First-principles data

Task: estimate the r²SCAN+rVV10 result for BaRbS4V in P21/m.
Answer: single-crystal elastic constant C46 -1.7 GPa

Task: estimate the r2SCAN result for MgO6ReSr2 in C2/m.
Answer: density of states at the Fermi energy 0.35 per eV per atom

Q: What does r²SCAN+U shifted to the HSE06 gap give for AlCrF6 in P-31c?
A: The absorption threshold for vertical transitions at α = 1 μm⁻¹ is 6.00 eV, the calculated absorption threshold measured from the band-gap energy is 0.07 eV, the absorption threshold for vertical transitions at α = 10 μm⁻¹ is 8.05 eV, the direct-transition absorption coefficient α(589 nm) is 0.00 per μm and the limiting efficiency of a 0.5-micrometre-thick solar cell based on the direct absorption spectrum is 0.0 %.

Q: What does r²SCAN+rVV10 give for BeCl4InNa in P21/m?
A: The electron DOS effective mass is 0.93 m0, the conduction band effective density of states N_c at 300 K is 2.2e+19 cm^-3, the CB1–CB2 separation is 0.56 eV, the hole eff. mass is 1.1 m0, the effective hole mass for density of states calculations is 1.9 m0 and the hole effective density of states (Nv) at 300 K is 6.5e+19 cm^-3.

Task: estimate the r²SCAN+rVV10 result for ClCs2ORb in Cmcm.
Answer: chlorine 3p occupation number per atom 5.8 and occupied Cl 3p band center relative to the valence band maximum -3.86 eV

Q: What does r2SCAN give for Cs2Cu3F8 in C2/m?
A: The electron DOS effective mass is 19 m0, the conduction band effective density of states N_c at 300 K is 2e+21 cm^-3, the energy offset of the next same-spin conduction band is 0.13 eV, the effective hole mass for density of states calculations is 25 m0, the hole effective density of states (Nv) at 300 K is 3.1e+21 cm^-3 and the valence-band separation E_v1 − E_v2 within the VBM spin channel is 0.00 eV.

Q: What does r²SCAN+rVV10 shifted to the HSE06 gap give for C9H10AsNO4 in P-1?
A: The long-wavelength refractive index is 1.80, the ion-clamped dielectric constant is 3.24, the 589 nm refractive index is 1.86, the optical anisotropy Δn in the long-wavelength limit is 0.466, the birefringence (λ = 589 nm) is 0.558 and the V-number is 16.

Task: estimate the r2SCAN result for Mn3FeP4 in Pm.
Answer: density of states at the Fermi energy 0.36 per eV per atom

Task: estimate the r²SCAN+rVV10 result for Ba3Bi6GeSe13 in P21/m.
Answer: average Bader volume of Ba 26.9 Å3, average Bader volume of Bi 24.4 Å3, average Bader volume of Ge 19.1 Å3 and average Bader volume of Se 33.0 Å3

Q: What does r²SCAN+U give for MgO16Ti8 in P1?
A: The average volume per atom is 10.8 Å³ per atom.

Q: What does r2SCAN give for CoNi4Ta in F-43m?
A: The density of states at the Fermi energy is 0.52 per eV per atom.

Q: What does r2SCAN give for Na2Sn(PO4)2 in P-3?
A: The average Bader volume of Na is 9.3 Å3, the average Bader volume of Sn is 9.5 Å3, the average Bader volume of P is 2.8 Å3 and the average Bader volume of O is 16.2 Å3.

Task: estimate the r2SCAN result for Ag6MgY2 in C2/m.
Answer: R(450 nm) 47 %, R(550 nm) 51 %, R(633 nm) 48 % and R(650 nm) 48 %

Q: What does r2SCAN give for La2PdGa3Ge4 in P-4m2?
A: The average Bader volume of La is 22.9 Å3, the average Bader volume of Pd is 21.0 Å3, the average Bader volume of Ga is 17.6 Å3 and the average Bader volume of Ge is 21.5 Å3.

Q: What does r2SCAN give for RhSr in Cmcm?
A: The average net Bader charge per Sr atom is 1.28 e and the average net Bader charge per Rh atom is -1.28 e.

Task: estimate the r²SCAN + SOC result for K4Nb2O7 in C2/m.
Answer: valence-band spin splitting 0.00 meV, k-linear spin-splitting coefficient of the valence band 0.00 eV Å, conduction-band spin splitting 0.00 meV and conduction band spin splitting parameter α_c 0.00 eV Å